## ordered Mg0.9375Zn0.0625 in P-6m2, no. 187
r²SCAN results
absorption of a small sphere in water (400 to 700 nm): 4.1 μm²/μm³
absorption of a small sphere in water (700 to 1350 nm): 1.0 μm²/μm³

## B1 Ge1 Se4 in I41/a, no. 88
r2SCAN+rVV10 results
absorption of a small sphere in water (400 to 700 nm): 5.5 μm²/μm³
absorption of a small sphere in water (700 to 1350 nm): 15 μm²/μm³

## La3 Pt2 Sn4 in C2/m, no. 12
r²SCAN results
absorption of a small sphere in water (400 to 700 nm): 15 μm²/μm³
absorption of a small sphere in water (700 to 1350 nm): 5.7 μm²/μm³

## Ag2 Ba1 Bi2 O6 in C2/m, no. 12
r²SCAN results
absorption of a small sphere in water (400 to 700 nm): 5.9 μm²/μm³
absorption of a small sphere in water (700 to 1350 nm): 10 μm²/μm³

## Al3 Ir2 Mg2 in C2/m, no. 12
r²SCAN results
absorption of a small sphere in water (400 to 700 nm): 19 μm²/μm³
absorption of a small sphere in water (700 to 1350 nm): 6.6 μm²/μm³

## Co2NiGe in I4/mmm
r²SCAN results
absorption of a small sphere in water (400 to 700 nm): 16 μm²/μm³
absorption of a small sphere in water (700 to 1350 nm): 5.5 μm²/μm³

## Cu2Ag5 in I4/mmm
r²SCAN results
absorption of a small sphere in water (400 to 700 nm): 38 μm²/μm³
absorption of a small sphere in water (700 to 1350 nm): 0.46 μm²/μm³

## Au3 Mg2 Zn4 in C2/m, no. 12
r²SCAN results
absorption of a small sphere in water (400 to 700 nm): 12 μm²/μm³
absorption of a small sphere in water (700 to 1350 nm): 2.7 μm²/μm³

## Ag1 Ba1 Ge3 Sr1 in Fmmm, no. 69
r²SCAN results
absorption of a small sphere in water (400 to 700 nm): 12 μm²/μm³
absorption of a small sphere in water (700 to 1350 nm): 5.6 μm²/μm³

## CsRb4NaBi2 in P-6m2
r2SCAN+rVV10 results
absorption of a small sphere in water (400 to 700 nm): 15 μm²/μm³
absorption of a small sphere in water (700 to 1350 nm): 3.9 μm²/μm³

## Bi2 In3 Sn1 in C2/c, no. 15
r2SCAN+rVV10 results
absorption of a small sphere in water (400 to 700 nm): 7.1 μm²/μm³
absorption of a small sphere in water (700 to 1350 nm): 2.2 μm²/μm³

## B1 S1 Ta2 in P63/mmc, no. 194
r²SCAN results
absorption of a small sphere in water (400 to 700 nm): 18 μm²/μm³
absorption of a small sphere in water (700 to 1350 nm): 5.3 μm²/μm³